Calculated properties

## Ba4Ti3O10 in the Ruddlesden-Popper structure, (001) thin film, biaxial strain ε = +2%, Fmm2 symmetry, ideal Ruddlesden–Popper axes, a ≤ b
DFT (PBEsol) results
remark: the same calculation in PBEsol on the r2SCAN+rVV10 structure missed its lab check
optical dielectric constant ε_opt (E ∥ a): 5.27
ion-clamped dielectric constant along b: 5.27
high-frequency dielectric constant along c: 5.53

## perovskite BaZrO3 with 2 La for Ba and 1 Ba vacancy in 8 formula units, lowest arrangement found, stress-free, space group Pm, pseudocubic axes a ≤ b ≤ c
PBEsol on r²SCAN+rVV10 geometries results
remark: this method missed its lab check
optical dielectric constant ε_opt (E ∥ a): 4.92
ion-clamped dielectric constant along b: 4.92
high-frequency dielectric constant along c: 4.95

## SrZrO3 (perovskite, 8 f.u.) with 1 Al-for-Zr and 1 Ta-for-Zr substitutions, most favorable arrangement found, cell and ions relaxed, space group P-1, referred to pseudo-cubic axes a ≤ b ≤ c
DFT (PBEsol) results
remark: the same calculation in PBEsol on the r2SCAN+rVV10 structure missed its lab check
optical dielectric constant ε_opt (E ∥ a): 4.63
ion-clamped dielectric constant along b: 4.63
high-frequency dielectric constant along c: 4.65